Computed values

crystal & symmetry & theory & bulk over shear modulus & longitudinal sound speed [km/s] & transverse sound speed [km/s] & mean sound speed [km/s] & Debye temperature [K] & minimum lattice thermal conductivity [W/(m K)] \\
\hline
thio-LISICON Li4GeS4 & - & DFT (r2SCAN) & 1.97 & 5.09 & 2.80 & 3.12 & 350 & 0.85 \\
La2(HPO3)3·2H2O & P-1 & DFT (r2SCAN) & 2.21 & 4.52 & 2.40 & 2.68 & 353 & 1.0 \\